ZnIn2CrO6 (space group P1) was studied in r2SCAN+U, where its one-dimensional rms displacement of Zn atoms at 0 K equals 0.043 Å, its one-dimensional rms displacement of In atoms at 0 K equals 0.033 Å, its one-dimensional rms displacement of Cr atoms at 0 K equals 0.037 Å and its one-dimensional rms displacement of O atoms at 0 K equals 0.054 Å. Within r2SCAN, CuAlZrS4 (space group Imma) is found to have a one-dimensional rms displacement of Cu atoms at 0 K of 0.051 Å, a one-dimensional rms displacement of Al atoms at 0 K of 0.056 Å, a one-dimensional rms displacement of Zr atoms at 0 K of 0.043 Å and a one-dimensional rms displacement of S atoms at 0 K of 0.050 Å. LaInPO (space group R-3m) was studied in r2SCAN, where its one-dimensional rms displacement of La atoms at 0 K equals 0.033 Å, its one-dimensional rms displacement of In atoms at 0 K equals 0.039 Å, its one-dimensional rms displacement of P atoms at 0 K equals 0.049 Å and its one-dimensional rms displacement of O atoms at 0 K equals 0.059 Å. rock-salt LuBi (space group Fm-3m) was studied in r2SCAN+rVV10, where its one-dimensional rms displacement of Lu atoms at 0 K equals 0.036 Å and its one-dimensional rms displacement of Bi atoms at 0 K equals 0.032 Å. rock-salt ScSb (space group Fm-3m) was studied in r2SCAN+rVV10, where its one-dimensional rms displacement of Sc atoms at 0 K equals 0.048 Å and its one-dimensional rms displacement of Sb atoms at 0 K equals 0.037 Å. CoZr6Cl15 (space group Im-3m) was studied in r2SCAN, where its one-dimensional rms displacement of Co atoms at 0 K equals 0.037 Å, its one-dimensional rms displacement of Zr atoms at 0 K equals 0.039 Å and its one-dimensional rms displacement of Cl atoms at 0 K equals 0.059 Å. Within r2SCAN+rVV10, Tl5Hg2I4Br5 (space group I4/mcm) is found to have a one-dimensional rms displacement of Tl atoms at 0 K of 0.050 Å, a one-dimensional rms displacement of Hg atoms at 0 K of 0.048 Å, a one-dimensional rms displacement of I atoms at 0 K of 0.052 Å and a one-dimensional rms displacement of Br atoms at 0 K of 0.054 Å. Within r2SCAN, Mo4Ni2C (space group Fd-3m) is found to have a one-dimensional rms displacement of Mo atoms at 0 K of 0.033 Å, a one-dimensional rms displacement of Ni atoms at 0 K of 0.039 Å and a one-dimensional rms displacement of C atoms at 0 K of 0.052 Å.